Calculated properties

RhAu7 [Fm-3m] / PBEsol / mean density of states in a window of roughly ±0.4 eV centred on E_F 0.580 states/eV per atom
Hf₃TiCrN₄ [Cm] / r²SCAN (remark: doubtful) / E_f -1.52 eV per atom
KTaN₂ [I4̄2d], neutral K vacancy (VK), periodic cell with 32 atoms / RS-DDH / theoretical occupied-unoccupied gap 0.000 eV
CuAu-ordered copper indium disulfide, P substitutional on S (PS), 1 of 16 replaced / r2SCAN+SOC (remark: doubtful: it includes the strain energy of another functional's geometry) / energy of substitution 1.28 eV
silver tantalate [R3̄c], Zr substitutional on Ta (ZrTa), 1 of 8 replaced / HSE06 (remark: doubtful) / net μ_spin per cell 1 μB
InCrS3, neutral S vacancy (next to 1 Cr and 2 In) in a sheet, 20-atom cell / HSE06 (remark: doubtful) / electron affinity 5.16 eV
uranium difluoride dioxide [R3̄m], 2D form, 2 ML / r²SCAN / theoretical energy band gap 2.76 eV
La₆GaSb₂ [P6̄2m], (101̄0) facet, film thickness 7.4 Å / HSE06 / work function 2.63 eV
heazlewoodite-type nickel subselenide / LDA / mean density of states in a window of roughly ±0.2 eV centred on E_F 0.421 states/eV per atom
nickel orthovanadate [Cmce], Bi substitutional on Ni (Bi_Ni) (site 1 of 2), 1 of 6 replaced / HSE06 (remark: doubtful: it includes the strain energy of another functional's geometry) / energy of substitution 3.30 eV
Co₄Pd₄PtNi₄ [I4/m] / PET-OMat-S (machine-learned potential) / E_f 0.03 eV per atom
CoPt₂Ni₉ [P3̄m1] / EAM (force field) / volume 11.2 Å³ per atom
ordered W₀.₂Mo₀.₈S₀.₈Se₁.₂, As substitutional on S (AsS) (site 4 of 4) in a sheet, with 25% arsenic / TASK (remark: doubtful) / work function 5.70 eV
ordered Sc₀.₇₅Ga₀.₂₅N [Cmmm], Si substitutional on N (SiN) (next to 2 Ga and 4 Sc), with 12.5% silicon / HSE06 / theoretical maximum bandgap in the neighbourhood of the Fermi energy 0.754 eV / theoretical occupied-unoccupied gap 0.000 eV
CrIr5 [Cmmm] / PBEsol (remark: without LO-TO splitting) / highest optical phonon frequency at Γ 251 cm⁻¹
V2CoNiSi2 [P-4m2] / PBEsol (remark: doubtful) / largest atomic spin magnetic moment 0.001 μB / electron spin polarization in an energy window around E_F 11.29 %